1. orthorhombic AlGaZnSc (Pmmm): r2SCAN reflectance (450 nm) 66 %, reflectance (550 nm) 61 %, reflectance (633 nm) 58 %, reflectance (650 nm) 57 %
2. chloromagnesite (anhydrous magnesium chloride): r2SCAN+rVV10 distance to the next valence band 0.20 eV
3. tetragonal AlCu₄Y₂Si₃ (P-4m2): r2SCAN volume 16 Å³ per atom
4. C3H5N13O2 (C2/c): r2SCAN+rVV10 shifted to the HSE06 gap onset of direct absorption at 1 per μm 4.58 eV, calculated onset above band gap 0.00 eV, onset of direct absorption at 10 per μm 4.68 eV, direct absorption at 589 nm 0.00 per μm, efficiency of an ideal solar cell 0.5 μm thick by direct absorption 0.0 %